compound  case  method  remark  result
gas-phase oxidative addition Rh(acac)(cod) + NH3 → RhH(acac)(NH2)(cod)  acac: acetylacetonate, cod: 1,5-cyclooctadiene  PBE0-D3(BJ)//ωB97X-D3(BJ)  the same calculation in ωB97M-V missed its lab check on transition metals' reaction enthalpies; a species has a lower, rearranged form  reaction enthalpy at 298 K 125.0 kJ/mol
WCl5 + SiH2I2 → WCl4I + SiH2ClI (gas-phase ligand exchange)  -  PBE0-D3(BJ)//ωB97X-D3(BJ)  not checked against measurements; strong spin-orbit coupling is left out  reaction enthalpy at 298 K -16.2 kJ/mol
gas-phase reaction Al(CH3CH(CH3)O)(C2H5)2 → AlH(CH3CH(CH3)O)(C2H5) + C2H4  -  rev-vdW-DF2//PBE0-D3(BJ)  the same calculation in ωB97M-V missed its lab check  reaction enthalpy at 298 K 112.2 kJ/mol
gas-phase reaction HCl + Si(NH2)3 → H + SiCl(NH2)3  second reactant: a molecular model of a K centre, which is a threefold Si with an unpaired electron; surface modeled: silicon nitride  ωB97M-V//ωB97X-D3(BJ)  not checked against measurements  reaction enthalpy at 298 K -78.2 kJ/mol; Gibbs energy of reaction at 100 °C and 1 bar -59.6 kJ/mol; Gibbs energy of reaction at 200 °C and 1 bar -55.1 kJ/mol; Gibbs energy of reaction at 300 °C and 1 bar -50.8 kJ/mol; Gibbs energy of reaction at 400 °C and 1 bar -46.8 kJ/mol
the gas-phase reaction B(NiPr2)3 → B(NHiPr)(NiPr2)2 + propene  -  ωB97M(2)//PBE0-D3(BJ)  not checked against measurements  reaction enthalpy at 298 K 37.9 kJ/mol
gas-phase reaction CH2CHCHCO → CH2CHCH + CO  -  r²SCAN+rVV10//PBE0-D3(BJ)  not checked against measurements; a species has a lower, rearranged form  reaction enthalpy at 298 K 278.7 kJ/mol
gas-phase oxidative-addition pathway from IrH(CO)3 + NH3 to IrH2(NH2)(CO)3  -  r²SCAN-D4//ωB97X-D3(BJ)  the same calculation in ωB97M-V missed its lab check on transition metals' reaction enthalpies  reaction enthalpy at 298 K 16.9 kJ/mol
the gas-phase reaction HfCl3(OEt) → HfHCl3 + MeCHO  -  CCSD(T)//PBE0-D3(BJ)  not checked against measurements  reaction enthalpy at 298 K 277.5 kJ/mol
gas-phase oxidative-addition pathway from Ru(CO)3 + N2H4 to Ru(NH2)2(CO)3  -  r²SCAN-D4//ωB97X-D3(BJ)  the same calculation in ωB97M-V missed its lab check on transition metals' reaction enthalpies  reaction enthalpy at 298 K -265.5 kJ/mol
gas-phase reaction Al(C2H5)2(CH3O) → Al(C2H5)(CH3O)(CH2) + CH3  -  CCSD(T)//PBE0-D3(BJ)  not checked against measurements  reaction enthalpy at 298 K 338.6 kJ/mol
Al(CH3)2Cl + Al(C2H5)3 → Al(C2H5)(CH3)Cl + Al(C2H5)2(CH3) (gas-phase ligand exchange)  -  r²SCAN-D4//ωB97X-D3(BJ)  not checked against measurements  reaction enthalpy at 298 K -0.9 kJ/mol
the gas-phase oxidative addition Ir(EtCp) + Si2H6 → Ir(EtCp)(SiH3)2  -  PBE0-D3(BJ)//ωB97X-D3(BJ)  the same calculation in ωB97M-V missed its lab check on transition metals' reaction enthalpies; strong spin-orbit coupling is left out  reaction enthalpy at 298 K -356.5 kJ/mol
gas-phase reaction TaMe5 + NH3 → TaMe4(NH2) + CH4  -  ωB97M-V//PBE0-D3(BJ)  not checked against measurements  reaction enthalpy at 298 K -112.0 kJ/mol; Gibbs energy of reaction at 298 K and 1 bar -111 kJ/mol; Gibbs energy of reaction at 500 K and 1 bar -110 kJ/mol; Gibbs energy of reaction at 700 K and 1 bar -110 kJ/mol
gas-phase reaction CH2CHNH2 → C2H2 + NH3  -  ωB97M(2)//PBE0-D3(BJ)  not checked against measurements  reaction enthalpy at 298 K 133.0 kJ/mol
gas-phase reaction CH2CCHCCH → CH2CCCCH + H  -  rev-vdW-DF2//PBE0-D3(BJ)  -  reaction enthalpy at 298 K 328.5 kJ/mol
gas-phase reaction PH3 → PH + H2  -  r²SCAN-D4//PBE0-D3(BJ)  not checked against measurements  reaction enthalpy at 298 K 224.8 kJ/mol
gas-phase reaction Al(CH3)2Br → Al(CH3)2 + Br  -  RPBE//PBE0-D3(BJ)  not checked against measurements  reaction enthalpy at 298 K 403.5 kJ/mol
the gas-phase reaction Rh(MeCp)(cod) + NH3 → Rh(NH2)(cod) + MeCpH  cod: 1,5-cyclooctadiene  CCSD(T)//PBE0-D3(BJ)  not checked against measurements  reaction enthalpy at 298 K 222.7 kJ/mol
gas-phase reaction GaMe2Cl + H2O → GaMe2(OH) + HCl  -  ωB97M(2)//PBE0-D3(BJ)  not checked against measurements  reaction enthalpy at 298 K 61.9 kJ/mol
the gas-phase ligand exchange TaBr5 + Si2H6 → TaHBr4 + SiH3SiH2Br  -  r²SCAN-D4//ωB97X-D3(BJ)  not checked against measurements  reaction enthalpy at 298 K 34.0 kJ/mol
gas-phase reaction Se(iPr)2 → SeH(iPr) + propene  -  r²SCAN-D4//PBE0-D3(BJ)  not checked against measurements  reaction enthalpy at 298 K 90.3 kJ/mol
gas-phase reaction SnMe3(NEtMe) → SnMe3(NHMe) + C2H4  -  CCSD(T)//PBE0-D3(BJ)  not checked against measurements  reaction enthalpy at 298 K 76.7 kJ/mol
gas-phase reaction cyclo[C(CH(CH3)2)CH2CH2C(CH3)CHCH] → cyclo[C(C(CH3)2)CH2CHC(CH3)CHCH] + H2  -  optB88-vdW//PBE0-D3(BJ)  not checked against measurements  reaction enthalpy at 298 K 82.3 kJ/mol
gas-phase reaction Cd(NEtMe)2 → Cd(NHMe)(NEtMe) + C2H4  -  PBE0-D3(BJ)  not checked against measurements  reaction enthalpy at 298 K 96.4 kJ/mol; reaction entropy at 298 K and 1 bar 166 J/(mol K)
gas-phase abstraction Ir(EtCp)(cod) + OH → Ir(cyclo[C(CH2CH2)CHCHCHCH])(cod) + H2O  cod: 1,5-cyclooctadiene  PBE0-D3(BJ)//ωB97X-D3(BJ)  the same calculation in ωB97M-V missed its lab check on transition metals' reaction enthalpies  reaction enthalpy at 298 K -69.2 kJ/mol
gas-phase reaction HfCl4 + Si(OCH3)(OSiH3)3 → Hf(OSi(OSiH3)3)Cl3 + CH3Cl  second reactant: a molecular model of a methoxy group; surface modeled: silica  r²SCAN-D4//ωB97X-D3(BJ)  not checked against measurements  reaction enthalpy at 298 K -31.7 kJ/mol
the gas-phase reaction IrHBr2 → IrBr + HBr  -  ωB97M-V//PBE0-D3(BJ)  not checked against measurements; spin-orbit coupling is treated only roughly  reaction enthalpy at 298 K 232.6 kJ/mol; Gibbs energy of reaction at 298 K and 1 bar 195 kJ/mol; Gibbs energy of reaction at 500 K and 1 bar 168 kJ/mol; Gibbs energy of reaction at 700 K and 1 bar 142 kJ/mol
HfI4 + AlH3 → HfHI3 + AlH2I (gas-phase ligand exchange)  -  CCSD(T)//ωB97X-D3(BJ)  not checked against measurements  reaction enthalpy at 298 K 43.8 kJ/mol
gas-phase ligand exchange Ni(acac)2 + AlCl3 → Ni(acac)Cl + Al(acac)Cl2  acac: acetylacetonate  ωB97M-V//ωB97X-D3(BJ)  not checked against measurements; a ground state's spin is unsure  reaction enthalpy at 298 K -108.7 kJ/mol; Gibbs energy of reaction at 100 °C and 1 bar -110.9 kJ/mol; Gibbs energy of reaction at 200 °C and 1 bar -111.3 kJ/mol; Gibbs energy of reaction at 300 °C and 1 bar -111.7 kJ/mol; Gibbs energy of reaction at 400 °C and 1 bar -112.1 kJ/mol
gas-phase reaction ZrCp(NMe2)3 + NH3 → ZrCp(NH2)(NMe2)2 + HNMe2  -  r²SCAN-D4//PBE0-D3(BJ)  not checked against measurements  reaction enthalpy at 298 K 2.9 kJ/mol
gas-phase reaction Cu(iPr-amd)2 + H2O → Cu(OH)(iPr-amd) + HiPr-amd  iPr-amd: N,N'-diisopropylacetamidinato  ωB97M(2)//PBE0-D3(BJ)  not checked against measurements  reaction enthalpy at 298 K 47.5 kJ/mol
gas-phase reaction MoO2Br2 + cyclo[NHSiH2NHSiH2] → MoO2(cyclo[NSiH2NHSiH2])Br + HBr  second reactant: a molecular model of a silazane ring of two Si; surface modeled: silicon nitride  r²SCAN-D4//ωB97X-D3(BJ)  not checked against measurements; a structure keeps a stray imaginary mode  reaction enthalpy at 298 K 19.7 kJ/mol